DFT results

Task: estimate the r2SCAN ΔSCF on r2SCAN+rVV10 geometries result for a surface Ti atom (bonded to 5 N, and to O of the adsorbate; 0.1 Å below the adsorbate-free surface's top heavy atom) beside intact adsorbed BuOH on bare TiN(100) (coverage 0.86 per nm²) (remark: its lab check passed, but had no case like this).
Answer: XPS chemical shift of Ti 2p3/2 from the substrate component 0.16 eV, initial-state contribution to the Ti 2p3/2 core-level shift relative to the substrate peak 0.25 eV and final-state contribution to the Ti 2p3/2 core-level shift relative to the substrate peak -0.09 eV

Q: What does r2SCAN ΔSCF on r2SCAN+rVV10 geometries give for a surface Ti atom (bonded to 7 Si, and to C and Co of the adsorbate; 0.1 Å below the adsorbate-free surface's top heavy atom) beside intact adsorbed CoCp(CO)2 on bare, unpassivated (001) surface of the C54 polymorph of TiSi2 (surface concentration Γ = 0.64 nm⁻²) (remark: its lab check passed, but had no case like this; the thin slab distorts; the surface is metastable, as it has a lower form; at best metastable, as a reacted form is lower; a bond of the surface opens)?
A: The XPS chemical shift of Ti 2p3/2 from the substrate component is 0.54 eV, the initial-state contribution to the Ti 2p3/2 core-level shift relative to the substrate peak is 0.78 eV and the final-state contribution to the Ti 2p3/2 core-level shift relative to the substrate peak is -0.24 eV.

Task: estimate the PBEsol ΔSCF on r2SCAN+rVV10 geometries result for a Ti atom (in C6H15O3Ti; bonded to 3 O, and to 2 O of the surface) of the adsorbed product of the step O-Ti(OiPr)3* + H2O → O-Ti(OH)(OiPr)2* + iPrOH (earlier: Ti(OiPr)4 binds at O-H and loses OiPr as iPrOH) on surface-hydroxylated anatase TiO2(001) (4.7 OH_t/nm²) (surface concentration Γ = 0.78 nm⁻²) (remark: its lab check passed, but had no case like this; the real surface's full reconstruction is left out; the product may have lower forms; less sure for a transition metal in a compound).
Answer: XPS chemical shift of Ti 2p3/2 from the substrate component -0.40 eV